formula  symmetry  system  method  remark  result
yttrium scandium indium nitride YSc3InN5  Cm  -  PBEsol  -  hole mass (harmonic mean over directions) 0.535 m_e
Al1 Ga1 N1 Sb1  Pmm2  -  TPSS  -  density of states at the Fermi level 0.309 states/eV per atom; mean Fermi velocity 7.836 10⁵ m/s
platinum palladium telluride PtPdTe4  P2_1/c  -  LAK  -  calculated band gap 0.0 eV
Ir2NiCoAl4  Cmmm  -  SevenNet-0 (machine-learned potential)  -  lowest optical phonon at the zone centre (negative if imaginary) 76.72 cm⁻¹
C1 N3 Ti4  Pm-3m  P = 5 GPa  r2SCAN  without LO-TO splitting  highest zone-center phonon 633 cm⁻¹
Ti-In-Tl-Sn compound Ti12In2TlSn  P-6m2  uniaxial [0001] strain of +2.25%, laterally clamped  PW91  doubtful: it includes the strain energy of another functional's geometry  energy relative to the unstrained cell -5.346 meV/atom
KSbSe2  P2/c  -4.5% biaxial strain in the (100) plane  HSE06@PBE  -  calculated band gap 1.6 eV
Al4 B1 In1 N6  P3m1  -  PBE  doubtful  electron effective mass 0.43 electron masses